Calculated properties

Task: estimate the HSE06+D3 result for Ge1 H4 (space group I-43m, cubic) (at 1 GPa).
Answer: unit-cell edge length a 5.038 Å, mass density 1.991 g/cm3, mean nearest-neighbour (NN) spacing 1.520 Å and average Ge-site bond length (4 nearest neighbors) 1.520 Å

Task: estimate the r²SCAN result for rutile VO2 (-1.5% uniaxial strain along [110]).
Answer: unit-cell edge length a 4.510 Å, lattice constant c 2.851 Å, mass density 4.751 g/cm3, mean nearest-neighbour (NN) spacing 1.907 Å, minimum first-shell distance around O 1.900 Å and first-shell O bond distance (max.) 1.928 Å
Measurements on unstrained VO2 (rutile, P42/mnm) find a = 4.54 Å (X-ray diffraction). Measurements on unstrained VO2 (tetragonal, P42/mnm) find a density of 4.65 g/cm³ (theoretical density).

Task: estimate the r²SCAN result for Cd7 Ir3 (space group Im-3m, cubic).
Answer: unit-cell edge length a 9.442 Å, mass density 10.76 g/cm3 and mean nearest-neighbour (NN) spacing 2.759 Å

Q: What does r²SCAN give for WRu3CoSi5 (space group P4mm) (-2.4% biaxial strain in the (001) plane)?
A: The unit-cell edge length a is 2.841 Å, the lattice constant c is 14.82 Å, the mass density is 9.528 g/cm3, the mean nearest-neighbour (NN) spacing is 2.476 Å, the minimum first-shell distance around Ru is 2.495 Å and the first-shell Ru bond distance (max.) is 3.139 Å.

Q: What does PBEsol give for Fe1 Mn1 Ti2 (space group Fm-3m, cubic)?
A: The unit-cell edge length a is 5.849 Å, the mass density is 6.854 g/cm3 and the mean nearest-neighbour (NN) spacing is 2.533 Å.

Q: What does HSE06+D3 give for F6 Hg3 S2 Si1 (space group P-3m1, trigonal)?
A: The unit-cell edge length a is 7.352 Å, the lattice constant c is 4.635 Å, the mass density is 6.185 g/cm3 and the mean nearest-neighbour (NN) spacing is 1.972 Å.
As measured, F6 Hg3 S2 Si1 (β, hexagonal) has a density of 6.82 g/cm³ (calculated from lattice parameters, X-ray).

Q: What does PBEsol give for HfNi6Ge6 (space group P6/mmm)?
A: The unit-cell edge length a is 5.037 Å, the lattice constant c is 7.730 Å, the mass density is 9.448 g/cm3 and the mean nearest-neighbour (NN) spacing is 2.440 Å.

Q: What does r²SCAN give for S1 Zn1 (space group P3m1, trigonal)?
A: The unit-cell edge length a is 3.809 Å, the lattice constant c is 31.11 Å, the mass density is 4.138 g/cm3, the mean nearest-neighbour (NN) spacing is 2.333 Å, the minimum first-shell distance around S is 2.332 Å and the first-shell S bond distance (max.) is 2.338 Å.
When S1 Zn1 (phase not stated) is measured, the density is 4.079 g/cm³ (300 K).